Q: What does transition-state theory on r2SCAN+rVV10 give for the reaction Ru(tmm)(CO)3 → Ru(tmm)(CO)2* + CO (Ru(tmm)(CO)3 = tricarbonyl(trimethylenemethane)ruthenium) at a full inhibitor layer of butanoic acid (bound by nPrCOOH + OH* → C4H7O2* + H2O; 0.7 per nm²) on methylated amorphous SiO₂ with 2.8 Si-CH₃/nm² and 1.4 OH/nm² (model of SiOCH) (10 Pa gas pressure, 1.45 nm² cell) (remark: not checked against measurements; an unconfirmed saddle; one patch of a glass that a learned potential made; the slab may have a lower form; with estimated vibrations)?
A: The common logarithm of the net per-site reaction rate in s⁻¹ at 150 °C, competition from other reactions ignored is -15.4, the common logarithm of the net per-site reaction rate in s⁻¹ at 250 °C, competition from other reactions ignored is -12.6 and the common logarithm of the net per-site reaction rate in s⁻¹ at 350 °C, competition from other reactions ignored is -10.7.